First-principles data

r2SCAN+SOC gives Mg2Ru2P (100) (No. 127) (film thickness 6.0 Å) a surface energy γ of 1.89 J/m².

SCAN+rVV10 predicts that La3AgO6 (P2/m) has a strong-absorption onset (α = 10 μm⁻¹) of 2.300 eV, a R at 589 nm of 22.40 %, a 589 nm refractive index of 2.768, an imaginary refractive index (589 nm) of 0.268, a 193 nm refractive index of 2.527 and an imaginary refractive index (193 nm) of 0.982.

CAM-B3LYP gives SrCa2NSb (P4/mmm) a theoretical energy gap of 3.45 eV.

HSE06 hybrid DFT predicts that the Cu_Cd defect in CdZn3S3Se (No. 28) (1-in-4 replacement) has a theoretical largest eigenvalue gap in the neighborhood of the Fermi level of 2.457 eV and a theoretical energy gap between occupied and unoccupied states of 0.000 eV.